First-principles data

formula	space group	functional	result
Bi2Fe2O7	Fd-3m	r²SCAN+U	absorptive part of the interband relative permittivity at 0.5 eV 14; absorptive part of the interband relative permittivity at 0.75 eV 14; absorptive part of the interband relative permittivity at 1 eV 7.4; absorptive part of the interband relative permittivity at 1.25 eV 3.8; absorptive part of the interband relative permittivity at 1.5 eV 3.1; absorptive part of the interband relative permittivity at 2 eV 4.3
monoclinic Sr3Zn2As4	C2/m	r²SCAN+rVV10	absorptive part of the interband relative permittivity at 3 eV 12; absorptive part of the interband relative permittivity at 5 eV 9.8
hexagonal TiMn6Ge6	P6/mmm	r2SCAN meta-GGA	absorptive part of the interband relative permittivity at 0.5 eV 49; absorptive part of the interband relative permittivity at 0.75 eV 44; absorptive part of the interband relative permittivity at 1 eV 33; absorptive part of the interband relative permittivity at 1.25 eV 27; absorptive part of the interband relative permittivity at 1.5 eV 23; absorptive part of the interband relative permittivity at 2 eV 27
BaAgGa2Al	I-4m2	r2SCAN meta-GGA	absorptive part of the interband relative permittivity at 0.5 eV 42; absorptive part of the interband relative permittivity at 0.75 eV 33; absorptive part of the interband relative permittivity at 1 eV 18; absorptive part of the interband relative permittivity at 1.25 eV 14; absorptive part of the interband relative permittivity at 1.5 eV 15; absorptive part of the interband relative permittivity at 2 eV 22
tetragonal Mg2AgAu5	I4/mmm	r2SCAN meta-GGA	absorptive part of the interband relative permittivity at 3 eV 6.7; absorptive part of the interband relative permittivity at 5 eV 4.0
rhombohedral Sc4Ni2Pd	R-3m	r2SCAN meta-GGA	absorptive part of the interband relative permittivity at 3 eV 11; absorptive part of the interband relative permittivity at 5 eV 9.5
monoclinic Sc4BBr2Cl3	C2/m	r2SCAN meta-GGA	absorptive part of the interband relative permittivity at 3 eV 2.6; absorptive part of the interband relative permittivity at 5 eV 2.4
hexagonal TiMn2	P63/mmc	r2SCAN meta-GGA	absorptive part of the interband relative permittivity at 0.5 eV 38; absorptive part of the interband relative permittivity at 0.75 eV 42; absorptive part of the interband relative permittivity at 1 eV 44; absorptive part of the interband relative permittivity at 1.25 eV 44; absorptive part of the interband relative permittivity at 1.5 eV 37; absorptive part of the interband relative permittivity at 2 eV 27
monoclinic In2Ga3Bi	C2/m	r2SCAN meta-GGA	absorptive part of the interband relative permittivity at 3 eV 14; absorptive part of the interband relative permittivity at 5 eV 3.3
orthorhombic CaCu5Al7	Imm2	r2SCAN meta-GGA	absorptive part of the interband relative permittivity at 0.5 eV 56; absorptive part of the interband relative permittivity at 0.75 eV 49; absorptive part of the interband relative permittivity at 1 eV 38; absorptive part of the interband relative permittivity at 1.25 eV 32; absorptive part of the interband relative permittivity at 1.5 eV 32; absorptive part of the interband relative permittivity at 2 eV 31
tetragonal V3Mn2Fe	P4/mmm	r2SCAN meta-GGA	absorptive part of the interband relative permittivity at 0.5 eV 36; absorptive part of the interband relative permittivity at 0.75 eV 34; absorptive part of the interband relative permittivity at 1 eV 36; absorptive part of the interband relative permittivity at 1.25 eV 22; absorptive part of the interband relative permittivity at 1.5 eV 18; absorptive part of the interband relative permittivity at 2 eV 20
tetragonal Ca2Mg5Zn2Al	P4/mbm	r2SCAN meta-GGA	absorptive part of the interband relative permittivity at 3 eV 5.7; absorptive part of the interband relative permittivity at 5 eV 2.4
Cr3Si-type V3Ge	-	r2SCAN meta-GGA	absorptive part of the interband relative permittivity at 3 eV 20; absorptive part of the interband relative permittivity at 5 eV 7.9
bcc copper	-	r2SCAN meta-GGA	absorptive part of the interband relative permittivity at 0.5 eV 0.00; absorptive part of the interband relative permittivity at 0.75 eV 0.00; absorptive part of the interband relative permittivity at 1 eV 0.00; absorptive part of the interband relative permittivity at 1.25 eV 0.04; absorptive part of the interband relative permittivity at 1.5 eV 1.5; absorptive part of the interband relative permittivity at 2 eV 7.0
tetragonal Mg3NbRh4	I4/mmm	r2SCAN meta-GGA	absorptive part of the interband relative permittivity at 3 eV 16; absorptive part of the interband relative permittivity at 5 eV 8.5
tetragonal Sc4Pd15Sn	P4/mmm	r2SCAN meta-GGA	absorptive part of the interband relative permittivity at 3 eV 13; absorptive part of the interband relative permittivity at 5 eV 7.1
Pd4Pt2In	C2/m	r2SCAN meta-GGA	absorptive part of the interband relative permittivity at 0.5 eV 142; absorptive part of the interband relative permittivity at 0.75 eV 112; absorptive part of the interband relative permittivity at 1 eV 67; absorptive part of the interband relative permittivity at 1.25 eV 43; absorptive part of the interband relative permittivity at 1.5 eV 31; absorptive part of the interband relative permittivity at 2 eV 19
Ni2Al5	P63/mmc	r2SCAN meta-GGA	absorptive part of the interband relative permittivity at 0.5 eV 102; absorptive part of the interband relative permittivity at 0.75 eV 58; absorptive part of the interband relative permittivity at 1 eV 36; absorptive part of the interband relative permittivity at 1.25 eV 31; absorptive part of the interband relative permittivity at 1.5 eV 27; absorptive part of the interband relative permittivity at 2 eV 33
tetragonal Ca2ScAu2	P4/mbm	r2SCAN meta-GGA	absorptive part of the interband relative permittivity at 3 eV 3.8; absorptive part of the interband relative permittivity at 5 eV 5.3
La4BiAsTe2	P2/m	r²SCAN+rVV10	absorptive part of the interband relative permittivity at 3 eV 8.2; absorptive part of the interband relative permittivity at 5 eV 9.3
orthorhombic Ca6AuZn5	Cmmm	r2SCAN meta-GGA	absorptive part of the interband relative permittivity at 0.5 eV 54; absorptive part of the interband relative permittivity at 0.75 eV 18; absorptive part of the interband relative permittivity at 1 eV 8.9; absorptive part of the interband relative permittivity at 1.25 eV 5.8; absorptive part of the interband relative permittivity at 1.5 eV 4.5; absorptive part of the interband relative permittivity at 2 eV 4.7
tetragonal YScRu	I4mm	r2SCAN meta-GGA	absorptive part of the interband relative permittivity at 3 eV 15; absorptive part of the interband relative permittivity at 5 eV 8.9
orthorhombic Ni3IrSi2	Pmc21	r2SCAN meta-GGA	absorptive part of the interband relative permittivity at 3 eV 14; absorptive part of the interband relative permittivity at 5 eV 8.3
hexagonal Zr6NiSe2	P-62m	r2SCAN meta-GGA	absorptive part of the interband relative permittivity at 3 eV 15; absorptive part of the interband relative permittivity at 5 eV 8.5
UPuFeRu	F-43m	r2SCAN meta-GGA	absorptive part of the interband relative permittivity at 0.5 eV 55; absorptive part of the interband relative permittivity at 0.75 eV 44; absorptive part of the interband relative permittivity at 1 eV 51; absorptive part of the interband relative permittivity at 1.25 eV 60; absorptive part of the interband relative permittivity at 1.5 eV 57; absorptive part of the interband relative permittivity at 2 eV 50
Sr3Au8Bi	R3m	r2SCAN meta-GGA	absorptive part of the interband relative permittivity at 0.5 eV 65; absorptive part of the interband relative permittivity at 0.75 eV 75; absorptive part of the interband relative permittivity at 1 eV 61; absorptive part of the interband relative permittivity at 1.25 eV 35; absorptive part of the interband relative permittivity at 1.5 eV 29; absorptive part of the interband relative permittivity at 2 eV 18
monoclinic Y4SbAsSe2	P2/m	r²SCAN+rVV10	absorptive part of the interband relative permittivity at 0.5 eV 9.4; absorptive part of the interband relative permittivity at 0.75 eV 6.2; absorptive part of the interband relative permittivity at 1 eV 3.6; absorptive part of the interband relative permittivity at 1.25 eV 2.0; absorptive part of the interband relative permittivity at 1.5 eV 1.6; absorptive part of the interband relative permittivity at 2 eV 3.3
Hf2TiIr2In3	Amm2	r2SCAN meta-GGA	absorptive part of the interband relative permittivity at 0.5 eV 39; absorptive part of the interband relative permittivity at 0.75 eV 56; absorptive part of the interband relative permittivity at 1 eV 52; absorptive part of the interband relative permittivity at 1.25 eV 44; absorptive part of the interband relative permittivity at 1.5 eV 37; absorptive part of the interband relative permittivity at 2 eV 28
tetragonal Ca4Pd3Ag	P4/mmm	r2SCAN meta-GGA	absorptive part of the interband relative permittivity at 0.5 eV 22; absorptive part of the interband relative permittivity at 0.75 eV 32; absorptive part of the interband relative permittivity at 1 eV 57; absorptive part of the interband relative permittivity at 1.25 eV 39; absorptive part of the interband relative permittivity at 1.5 eV 18; absorptive part of the interband relative permittivity at 2 eV 6.3
SrRh4As2	P42/mnm	r2SCAN meta-GGA	absorptive part of the interband relative permittivity at 0.5 eV 41; absorptive part of the interband relative permittivity at 0.75 eV 36; absorptive part of the interband relative permittivity at 1 eV 34; absorptive part of the interband relative permittivity at 1.25 eV 38; absorptive part of the interband relative permittivity at 1.5 eV 33; absorptive part of the interband relative permittivity at 2 eV 27
LiRh2Be2	P4/mbm	r2SCAN meta-GGA	absorptive part of the interband relative permittivity at 0.5 eV 43; absorptive part of the interband relative permittivity at 0.75 eV 23; absorptive part of the interband relative permittivity at 1 eV 18; absorptive part of the interband relative permittivity at 1.25 eV 27; absorptive part of the interband relative permittivity at 1.5 eV 19; absorptive part of the interband relative permittivity at 2 eV 14
La6PSe5	C2/m	r²SCAN+rVV10	absorptive part of the interband relative permittivity at 0.5 eV 27; absorptive part of the interband relative permittivity at 0.75 eV 6.6; absorptive part of the interband relative permittivity at 1 eV 3.1; absorptive part of the interband relative permittivity at 1.25 eV 1.8; absorptive part of the interband relative permittivity at 1.5 eV 1.5; absorptive part of the interband relative permittivity at 2 eV 1.7